According to LDA, ZrMoN2 in P-3m1 (remark: doubtful) has a mean Fermi velocity of 3.377 10⁵ m/s.
According to PBE, CsCl-type LiAu in Pm-3m (remark: doubtful) has a mean Fermi velocity of 9.081 10⁵ m/s.
At the rSCAN level, GdPtSn2 in P4/mmm (remark: doubtful) shows a mean Fermi velocity of 6.555 10⁵ m/s.
At the RPBE level, Au in Im-3m, #229 shows a mean Fermi velocity of 13.86 10⁵ m/s and an energy relative to the fcc structure of 6.47 meV/atom.